Computed values

- PHI2 (P-1, no. 2): optB86b-vdW density 4.34 g/cm³, energy above competing phases 18 meV/atom
- AgCo2GaSe4 (Pmn21, no. 31), element: Co: PBEsol+U+V (U and V by linear response) band gap by PBEsol+U+V 1.63 eV
- Sr8NiSn (I4/mmm), no spin: r2SCAN meta-GGA volume 50.9 Å³/atom
- Fe4CoIr3 (Im-3m, no. 229): r2SCAN meta-GGA largest atomic moment 3.31 μB, magnetisation 1.96 T, size of the spin polarisation at Fermi level 78 %, lead of parallel spins over the best other order 26 meV per magnetic atom
- MnNpF6 (I4/m, no. 87): r²SCAN+U largest atomic moment 4.23 μB, magnetisation 0.61 T, lead of parallel spins over the best other order 10 meV per magnetic atom
- NaMoCl6 (P-1, no. 2): r²SCAN+U+rVV10 net moment 0.12 μB/atom
- KBaSb (P-62m, no. 189): r2SCAN meta-GGA density 4.03 g/cm³, cohesive energy 2.78 eV/atom
- Zr3Te (I-4, no. 82): r2SCAN meta-GGA density 7.25 g/cm³, energy above competing phases -22 meV/atom, cohesive energy 5.41 eV/atom, states at Fermi level 0.70 per eV per atom
- GdSBr (P21/c, no. 14): r²SCAN+D3 net moment 0.00 μB/atom
- Sc3SBr7 (P3m1, no. 156): r²SCAN+rVV10 density 3.90 g/cm³, energy above competing phases 23 meV/atom, cohesive energy 4.34 eV/atom
- NaFeN (P4/nmm, no. 129): r²SCAN+rVV10 largest atomic moment 2.25 μB, magnetisation 0.00 T, size of the spin polarisation at Fermi level 0.0 %, lead of parallel spins over the best other order -206 meV per magnetic atom
- RbTlBr3 (P21/c, no. 14): r²SCAN+rVV10 energy of formation -1.14 eV/atom